Calculated properties

Compound; System; Method; Result
Sn_Co defect 3.8 Å beneath the Co/Si-terminated (110) surface of CoSi2; -; rev-vdW-DF2; "Sn z-coordinate relative to the top atoms of the clean slab (positive towards vacuum) -3.49 angstrom; displacement Δr of Sn from its nominal lattice site 0.30 angstrom; nearest-neighbor Sn–Si distance 2.65 angstrom; atoms-in-molecules (AIM) charge of tin -0.07 e; largest atomic displacement in the host lattice 0.64 angstrom"
one Sn-for-Si substitution 0.4 Å deep in TaSi2(10-12) with Si termination; -; rev-vdW-DF2; "Sn z-coordinate relative to the top atoms of the clean slab (positive towards vacuum) 0.14 angstrom; displacement Δr of Sn from its nominal lattice site 0.51 angstrom; nearest-neighbor Sn–Si distance 2.81 angstrom; nearest-neighbor Sn–Ta distance 2.94 angstrom; atoms-in-molecules (AIM) charge of tin -0.05 e; largest atomic displacement in the host lattice 0.06 angstrom"
Sn substituting for one Ru atom at a depth of 0.2 Å in Ru/Si-terminated RuSi(110) (CsCl structure); tin relaxes away from the ideal site; rev-vdW-DF2; "Sn z-coordinate relative to the top atoms of the clean slab (positive towards vacuum) 1.65 angstrom; displacement Δr of Sn from its nominal lattice site 1.96 angstrom; nearest-neighbor Sn–Ru distance 2.81 angstrom; nearest-neighbor Sn–Si distance 2.86 angstrom; atoms-in-molecules (AIM) charge of tin 0.44 e; largest atomic displacement in the host lattice 0.18 angstrom"
Sn in place of one Ni atom 2.0 Å below the ferromagnetic Ni(111) surface; -; rev-vdW-DF2; "Sn z-coordinate relative to the top atoms of the clean slab (positive towards vacuum) -1.90 angstrom; displacement Δr of Sn from its nominal lattice site 0.09 angstrom; nearest-neighbor Sn–Ni distance 2.52 angstrom; atoms-in-molecules (AIM) charge of tin 0.64 e; change in the slab's magnetic moment -3.0 μB; largest atomic displacement in the host lattice 0.19 angstrom"